Simulation summary

formula, symmetry, system, theory, result
InCu₄Sr₂Ge₃, P4̄m2, "neutral Ge vacancy (VGe) (4-fold site), cell size N_atoms = 30", DFT (PBEsol), DOS within ~0.4 eV of EF 0.464 states/eV per atom
Sr5As3, P63/mcm, -, DFT (PBEsol), DOS within ~0.4 eV of EF 0.271 states/eV per atom
Au2AgIn2Sn, P-4m2, "Zn substituting for Au, 1 in 8", HISS, DOS within ~0.4 eV of EF 0.301 states/eV per atom
In₂SbSe, P4/mmm, "Sn-for-In substitution (SnIn) (next to 2 Sb and 4 Se), 1/16 substitution", r2SCAN meta-GGA, DOS within ~0.4 eV of EF 0.305 states/eV per atom
layered perovskite VSr₂O₄, -, "K-for-Sr substitution (K_Sr), 1/10 substitution", DFT (PBEsol), DOS within ~0.4 eV of EF 0.336 states/eV per atom; spin polarization around the Fermi energy 47.46 %; net spin magnetization integrated over the cell 2.402 μ_B; maximum spin magnetic moment on a single atom 0.436 μ_B
Pt3Al, I4/mcm, -, r2SCAN-L, DOS within ~0.4 eV of EF 0.537 states/eV per atom
Ni₄ZrHf₂Si₄, C2/m, "neutral Ni-on-Si antisite (NiSi) (9-fold site), cell size N_atoms = 33", HSE06 hybrid DFT, DOS within ~0.4 eV of EF 0.345 states/eV per atom
ZnAuFe, P4/nmm, -, r2SCAN+rVV10, DOS within ~0.4 eV of EF 0.460 states/eV per atom; spin polarization around the Fermi energy -41.28 %; maximum spin magnetic moment on a single atom 2.808 μ_B
GeSiC₃, Cm, "P-for-C substitution (PC) (site 6 of 6), 1/18 substitution", DFT (PBEsol), DOS within ~0.4 eV of EF 0.144 states/eV per atom
Ag₃Sc₃Mg₂, P1̄, "neutral Ag-on-Mg antisite (AgMg), cell size N_atoms = 32", rMS-RPBEl, DOS within ~0.4 eV of EF 0.733 states/eV per atom
Ru₃OsTa₄, C2, -, r2SCAN meta-GGA, DOS within ~0.4 eV of EF 0.634 states/eV per atom; ΔH_mix relative to TaRu (Imma) and TaOs (Imma) -4.497 meV/atom
Zr₃Hf₄C₂N₅, I4mm, -, WC, DOS within ~0.4 eV of EF 0.270 states/eV per atom